Formula & Symmetry & Theory & Density [g/cm³] & Cohesive energy [eV/atom] & States at Fermi level [per eV per atom] \\
\hline
ZrCuPS & Pnma & r2SCAN & 4.94 & 5.10 & 0.01 \\